| crystal | space group | case | functional | remark | result |
|---|---|---|---|---|---|
| Fe2Mn | P-3m1 | - | HSE06 | doubtful | D(E) averaged from about 0.4 eV below to about 0.4 eV above EF 0.332 states/eV per atom; spin polarization P close to the Fermi level -28.02 %; highest spin magnetic moment among all atomic sites 3.964 μB |
| WRu2Ni | P4/mmm | neutral Ni_W defect, 32 atoms per supercell | r2SCAN+rVV10 | - | D(E) averaged from about 0.4 eV below to about 0.4 eV above EF 0.776 states/eV per atom |